Simulation summary

At the DD-PBE0 on HSE06 geometries level, N on B's site in BN [F-43m] (charge +1, spin 1/2, about C3v symmetry, nucleus: B with 4 N at 1.55 to 1.57 Å, 2.8 Å from the atom with the most spin, mean of 3 alike) shows an isotropic ¹¹B hyperfine coupling constant of 0.15 MHz, an A_dip(¹¹B) (A∥ = A_iso + 2A_dip) of 0.81 MHz, a C_Q(¹¹B) of -0.09 MHz and a net unpaired spin inside the atomic Voronoi polyhedron of 0.000 electrons.